Simulation summary

Within r²SCAN shifted to the HSE06 gap, ordered Rb<sub>0.5</sub>K<sub>1.5</sub>TeO<sub>3</sub> (P-3) is found to have a refractive index at long wavelengths of 1.70, an electronic permittivity of 2.91, a refractive index at 589 nm of 1.74, a birefringence at long wavelengths of 0.095, a birefringence at 589 nm of 0.107 and a Abbe number of 30.
weberite-type NbGd<sub>3</sub>O<sub>7</sub> (Cmcm) was studied in r²SCAN shifted to the HSE06 gap, where its refractive index at long wavelengths equals 2.10, its electronic permittivity equals 4.40, its refractive index at 589 nm equals 2.15, its birefringence at long wavelengths equals 0.066, its birefringence at 589 nm equals 0.074 and its Abbe number equals 32.